Calculated properties

compound & space group & functional & result \\
\hline
Rb2Tl7Cl9 & Amm2 & r²SCAN+rVV10 & E$_f$ -1.4 eV per atom \\
ScPdIn & P$\bar{6}$2m & r2SCAN & atomic volume 19 Å³/atom \\
Ba$_3$Sr$_2$Fe$_3$O$_{12}$ & R3m & r²SCAN+U & atomic volume 13 Å³/atom \\
RbAuO2 & C2/c & r²SCANh & E$_f$ -0.8 eV per atom \\
LuBi$_2$O$_4$Br & P4/mmm & HSE06 & calculated band gap 2.3 eV \\
Tl$_2$PbBr$_4$ & Cc & r²SCAN+rVV10 & atomic volume 32 Å³/atom \\
BaAgGe & R32 & r2SCAN & shear modulus 24 GPa; tensile modulus 60 GPa \\
CsCoCrF6 & Imma & r²SCAN+U & E$_f$ -2.9 eV per atom \\